MACE-MPA-0 (machine-learned potential) run on Mg3 S5 Zn2 (R-3m, rhombohedral) finished: lowest Γ-point phonon frequency excluding acoustic modes (imaginary reported as negative) = 57.35 cm⁻¹
GFN1-xTB (tight binding) run on dhcp palladium (P6_3/mmc, hexagonal), +1.6% uniaxial strain along [11-20] finished: lowest Γ-point phonon frequency excluding acoustic modes (imaginary reported as negative) = 38.61 cm⁻¹